At the r2SCAN level, Co5FeTi4 in P4/mmm (remark: metallic, and in good metals electrons carry most of the heat) shows a bulk-to-shear modulus ratio of 1.73, a longitudinal sound velocity of 6.53 km s⁻¹, a transverse sound velocity of 3.73 km s⁻¹, a vm of 4.14 km s⁻¹, a characteristic Debye temperature Θ of 525 K and a κ_min of 1.4 W/(m K).
According to r2SCAN, CuLu2O14S2Te2 in P-1 has a bulk-to-shear modulus ratio of 1.83, a longitudinal sound velocity of 4.00 km s⁻¹, a transverse sound velocity of 2.25 km s⁻¹, a vm of 2.50 km s⁻¹, a characteristic Debye temperature Θ of 309 K and a κ_min of 0.81 W/(m K).
At the r2SCAN level, Mg2ZrGa in P4/mmm (remark: metallic, and in good metals electrons carry most of the heat) shows a bulk-to-shear modulus ratio of 1.43, a longitudinal sound velocity of 5.71 km s⁻¹, a transverse sound velocity of 3.43 km s⁻¹, a vm of 3.80 km s⁻¹, a characteristic Debye temperature Θ of 420 K and a κ_min of 0.97 W/(m K).
According to r2SCAN, AuMoPd4 in Pmmm (remark: metallic, and in good metals electrons carry most of the heat) has a bulk-to-shear modulus ratio of 2.69, a longitudinal sound velocity of 4.80 km s⁻¹, a transverse sound velocity of 2.39 km s⁻¹, a vm of 2.69 km s⁻¹, a characteristic Debye temperature Θ of 322 K and a κ_min of 0.87 W/(m K).
At the r2SCAN level, CuNi in P6_3/mmc (remark: metallic, and in good metals electrons carry most of the heat) shows a bulk-to-shear modulus ratio of 2.55, a longitudinal sound velocity of 5.61 km s⁻¹, a transverse sound velocity of 2.84 km s⁻¹, a vm of 3.19 km s⁻¹, a characteristic Debye temperature Θ of 428 K and a κ_min of 1.3 W/(m K).
According to r²SCAN+rVV10, Ca2SnTe3 in P-3m1 has a bulk-to-shear modulus ratio of 1.61, a longitudinal sound velocity of 3.96 km s⁻¹, a transverse sound velocity of 2.31 km s⁻¹, a vm of 2.56 km s⁻¹, a characteristic Debye temperature Θ of 239 K and a κ_min of 0.47 W/(m K).
According to r2SCAN, BaO8PtV2 in C2/m has a bulk-to-shear modulus ratio of 1.91, a longitudinal sound velocity of 4.31 km s⁻¹, a transverse sound velocity of 2.39 km s⁻¹, a vm of 2.67 km s⁻¹, a characteristic Debye temperature Θ of 321 K and a κ_min of 0.83 W/(m K).
According to r2SCAN, In8La2Zn in P4/mmm (remark: metallic, and in good metals electrons carry most of the heat) has a bulk-to-shear modulus ratio of 2.41, a longitudinal sound velocity of 3.38 km s⁻¹, a transverse sound velocity of 1.75 km s⁻¹, a vm of 1.96 km s⁻¹, a characteristic Debye temperature Θ of 196 K and a κ_min of 0.43 W/(m K).
According to r²SCAN+rVV10, FeRhSe2 in P-4m2 (remark: metallic, and in good metals electrons carry most of the heat) has a bulk-to-shear modulus ratio of 1.83, a longitudinal sound velocity of 3.33 km s⁻¹, a transverse sound velocity of 1.87 km s⁻¹, a vm of 2.08 km s⁻¹, a characteristic Debye temperature Θ of 228 K and a κ_min of 0.53 W/(m K).
According to r2SCAN, CaCo4As12 in Im-3 (remark: metallic, and in good metals electrons carry most of the heat) has a bulk-to-shear modulus ratio of 1.53, a longitudinal sound velocity of 5.65 km s⁻¹, a transverse sound velocity of 3.34 km s⁻¹, a vm of 3.70 km s⁻¹, a characteristic Debye temperature Θ of 429 K and a κ_min of 1.0 W/(m K).
According to r²SCAN+U, Mg3MnNi3O8 in R-3m has a bulk-to-shear modulus ratio of 1.60, a longitudinal sound velocity of 7.89 km s⁻¹, a transverse sound velocity of 4.60 km s⁻¹, a vm of 5.11 km s⁻¹, a characteristic Debye temperature Θ of 712 K and a κ_min of 2.1 W/(m K).
At the r²SCAN+rVV10 level, Ce2Cs2S5 in Cmce shows a bulk-to-shear modulus ratio of 2.22, a longitudinal sound velocity of 3.88 km s⁻¹, a transverse sound velocity of 2.06 km s⁻¹, a vm of 2.30 km s⁻¹, a characteristic Debye temperature Θ of 226 K and a κ_min of 0.48 W/(m K).
At the r2SCAN level, Ca3YAl8 in R3m (remark: metallic, and in good metals electrons carry most of the heat) shows a bulk-to-shear modulus ratio of 1.31, a longitudinal sound velocity of 6.91 km s⁻¹, a transverse sound velocity of 4.25 km s⁻¹, a vm of 4.69 km s⁻¹, a characteristic Debye temperature Θ of 507 K and a κ_min of 1.1 W/(m K).
According to r2SCAN, CdMo3O12Th in P6_3/m has a bulk-to-shear modulus ratio of 1.28, a longitudinal sound velocity of 3.85 km s⁻¹, a transverse sound velocity of 2.38 km s⁻¹, a vm of 2.62 km s⁻¹, a characteristic Debye temperature Θ of 312 K and a κ_min of 0.77 W/(m K).
At the r²SCAN+U level, SrV6O11 in Cc shows a bulk-to-shear modulus ratio of 2.22, a longitudinal sound velocity of 7.87 km s⁻¹, a transverse sound velocity of 4.18 km s⁻¹, a vm of 4.67 km s⁻¹, a characteristic Debye temperature Θ of 632 K and a κ_min of 1.9 W/(m K).
At the r²SCAN+U level, NbO8SrV2 in P-3m1 (remark: metallic, and in good metals electrons carry most of the heat) shows a bulk-to-shear modulus ratio of 2.64, a longitudinal sound velocity of 5.57 km s⁻¹, a transverse sound velocity of 2.79 km s⁻¹, a vm of 3.13 km s⁻¹, a characteristic Debye temperature Θ of 377 K and a κ_min of 1.0 W/(m K).